Calculated properties

Formula; Symmetry; Method; Result
Sc2IrPt; P4/mmm; DFT-r2SCAN; (ρλ)_max (worst transport axis) 16.0 ×10⁻¹⁶ Ω m²
tetragonal Mg2NiIr3Sn4; P-4m2, no. 115; DFT-r2SCAN; (ρλ)_max (worst transport axis) 30.5 ×10⁻¹⁶ Ω m²
trigonal HfNi2P2; P-3m1, no. 164; DFT-r2SCAN; (ρλ)_max (worst transport axis) 15.2 ×10⁻¹⁶ Ω m²
monoclinic CoTiSe4; P2/m, no. 10; r2SCAN+rVV10; (ρλ)_max (worst transport axis) 117 ×10⁻¹⁶ Ω m²
orthorhombic CaYbAgSi3; Fmmm, no. 69; DFT-r2SCAN; (ρλ)_max (worst transport axis) 71.1 ×10⁻¹⁶ Ω m²
orthorhombic Y3RhIr2Zn2Sn; Amm2, no. 38; DFT-r2SCAN; (ρλ)_max (worst transport axis) 24.4 ×10⁻¹⁶ Ω m²
orthorhombic SrLa5Zn6; Cmmm, no. 65; DFT-r2SCAN; "(ρλ)_max (worst transport axis) 19.2 ×10⁻¹⁶ Ω m²; transport spin polarization -5 %"
tetragonal La5Mg4Al4; I4/m, no. 87; DFT-r2SCAN; "(ρλ)_max (worst transport axis) 32.7 ×10⁻¹⁶ Ω m²; transport spin polarization -2 %"
Ca8Au2In; C2/m; DFT-r2SCAN; (ρλ)_max (worst transport axis) 37.1 ×10⁻¹⁶ Ω m²
tetragonal Y6AgIn; I4/mmm, no. 139; DFT-r2SCAN; (ρλ)_max (worst transport axis) 283 ×10⁻¹⁶ Ω m²
orthorhombic YZrRh; Pnma, no. 62; DFT-r2SCAN; (ρλ)_max (worst transport axis) 30.2 ×10⁻¹⁶ Ω m²
orthorhombic CaMg14Sn; Amm2, no. 38; DFT-r2SCAN; (ρλ)_max (worst transport axis) 19.4 ×10⁻¹⁶ Ω m²
monoclinic AuZn2Ga8; C2/m, no. 12; DFT-r2SCAN; (ρλ)_max (worst transport axis) 20.2 ×10⁻¹⁶ Ω m²
Sc6CoSb2; P-62m; DFT-r2SCAN; "(ρλ)_max (worst transport axis) 52.5 ×10⁻¹⁶ Ω m²; transport spin polarization 47 %"
orthorhombic Cu2HfSi; Cmcm, no. 63; DFT-r2SCAN; (ρλ)_max (worst transport axis) 23.1 ×10⁻¹⁶ Ω m²
orthorhombic Na3BaYb2BiSb2; Amm2, no. 38; r2SCAN+rVV10; (ρλ)_max (worst transport axis) 696 ×10⁻¹⁶ Ω m²
orthorhombic Ti6TaNb2; Ibam, no. 72; DFT-r2SCAN; (ρλ)_max (worst transport axis) 22.3 ×10⁻¹⁶ Ω m²
orthorhombic SrLa2Se3; Immm, no. 71; r2SCAN+rVV10; (ρλ)_max (worst transport axis) 24.8 ×10⁻¹⁶ Ω m²
TiMoCo6; Pmm2; DFT-r2SCAN; (ρλ)_max (worst transport axis) 28.3 ×10⁻¹⁶ Ω m²
orthorhombic LaPd3Ge; Cmcm, no. 63; DFT-r2SCAN; (ρλ)_max (worst transport axis) 24.0 ×10⁻¹⁶ Ω m²
orthorhombic Sc3Zn3Al; Imm2, no. 44; DFT-r2SCAN; "(ρλ)_max (worst transport axis) 27.8 ×10⁻¹⁶ Ω m²; transport spin polarization -8 %"
tetragonal Zn11In; I41/amd, no. 141; DFT-r2SCAN; (ρλ)_max (worst transport axis) 16.4 ×10⁻¹⁶ Ω m²
orthorhombic Sr2Cu2In; Cmmm, no. 65; DFT-r2SCAN; (ρλ)_max (worst transport axis) 18.2 ×10⁻¹⁶ Ω m²
trigonal La4Pt2I3; P-3m1, no. 164; r2SCAN+rVV10; (ρλ)_max (worst transport axis) 635 ×10⁻¹⁶ Ω m²